| formula | space group | case | theory | remark | electron effective mass m* [m₀] |
|---|---|---|---|---|---|
| tetragonal Ba2GaTaO6 | P4/mmm | - | PBE | - | 0.43 |
| orthorhombic TiGe3O8 | Immm | lattice parameters set to TiSi3O8 values | PBE | doubtful | 1.42 |